formula & space group & functional & conduction-band effective mass [m0] \\
\hline
Ge2Si & No. 119 & GLLB-SC & 0.22 \\